Calculated properties

Calculations on oxygen interstitial close to the amorphous ZrO2/amorphous Al2O3 interface (amorphous Al2O3 side of interface 1, depth 1.5 Å, bound to 1 Al and 3 Zr in the +2 charge state, 3 Al and 1 Zr in the -2 state) with HSE (remark: one site in one model; a metastable level; the glass itself may hold the carrier; the defect moves or rebonds away from this site; its depth differs with its charge; this method missed its lab check) yield a transition level above valence band of amorphous ZrO2 (+1/0) of 0.58 eV, a transition level below conduction band of amorphous ZrO2 (+1/0) of 4.48 eV, a transition level above valence band of amorphous Al2O3 (+1/0) of 0.58 eV and a transition level below conduction band of amorphous Al2O3 (+1/0) of 4.86 eV.